Calculated properties

Within PBEsol, molybdenum substituting for niobium (Mo_Nb) in Zr3NbN4 (R-3m, rhombohedral) (site fraction 1/4) is found to have a N(E) within ~0.4 eV of E_F of 0.353 states/eV per atom.

Within r2SCAN, cadmium substituting for vanadium (Cd_V) in CaV2O5 (P21/m, monoclinic) (site fraction 1/8) is found to have a substitution energy E_sub of 4.84 eV.